First-principles data

- Br8Li2PuSn [P-1, triclinic]: r2SCAN+rVV10 average volume per atom 31 Å³ per atom
- LaMg2Au2Zn2 [R-3m]: r²SCAN real part of the dielectric function at 633 nm -6.0, imaginary part of the dielectric function at 633 nm 12
- B2HfTa [Amm2, orthorhombic]: r²SCAN R(450 nm) 42 %, R(550 nm) 49 %, R(633 nm) 50 %, R(650 nm) 50 %
- MnO6SbZn2 [P1, triclinic]: r2SCAN+U n(Zn 3d) per atom summed over filled states 9.9, occupied Zn 3d band center relative to the valence band maximum -4.69 eV, n(Mn 3d) per atom summed over filled states 4.9, occupied Mn 3d band center relative to the valence band maximum -3.47 eV, n(Sb 5s) per atom summed over filled states 0.7, occupied Sb 5s band center relative to the valence band maximum -8.66 eV
- CH5NTeZn [Pbca, orthorhombic]: r2SCAN+rVV10 B/G 2.02, longitudinal sound velocity 2.85 km s⁻¹, transverse sound velocity 1.56 km s⁻¹, average sound velocity 1.74 km s⁻¹, Debye temperature 225 K, lower limit of lattice thermal conductivity 0.63 W m-1 K-1
- Ca4Pd [Ibam]: r²SCAN ε2^inter(3 eV) 1.9, ε2^inter(5 eV) 2.9
- CaSe3Si [P21/c, monoclinic]: r2SCAN+rVV10 formation enthalpy -1.2 eV/atom
- Y4RuIr3 [P4/mmm]: r²SCAN ε2^inter(0.5 eV) 107, ε2^inter(0.75 eV) 66, ε2^inter(1 eV) 37, ε2^inter(1.25 eV) 23, ε2^inter(1.5 eV) 14, ε2^inter(2 eV) 9.2